ZnTiCl6 (space group R-3) by MS-B86bl -> hole mass (harmonic mean over directions) 1.274 m_e
Tl2SeCl4Br2 (space group I4/mmm) by HSE03 -> computed band gap 2.70 eV
NaCuS (space group P63/mmc) by DFT-r2SCAN -> volume 17.6 Å³ per atom
MnRhTe (space group F-43m) by DFT-HSE06 -> density of states within about 0.2 eV of the Fermi level 0.319 states/eV per atom, spin polarisation near the Fermi level 51.11 %, largest spin moment on one atom 4.251 μB
GeZr3SnO10 (space group R3m), on the lattice of HfZr3SnO10 by DFT-HSE06 -> computed band gap 2.62 eV
Fe2CoPt2Ni3 (space group Pmmm), ε = -2.25% along [100], all other strain components zero by DFT-PBEsol -> net moment 1.28 μB per atom
Ir4AgCu (space group Amm2), ε = +2.4% along [010], all other strain components zero by HISS+SOC -> computed band gap 0.00 eV
MgCd3Se3Te (space group Pmm2) by N12 -> reflectance at 589 nm 36.49 %, refractive index at 589 nm 3.983, extinction coefficient at 589 nm 0.504, refractive index at 193 nm 1.364, extinction coefficient at 193 nm 1.726